Calculated properties

r²SCAN+rVV10 shifted to the HSE06 gap predicts that KNpTe2 (space group #166) has a theoretical E_onset − E_g of 0.56 eV, an absorption threshold for vertical transitions at α = 10 μm⁻¹ of 2.03 eV and a photovoltaic efficiency limit of a 0.5 μm film from direct optical transitions of 16.9 %.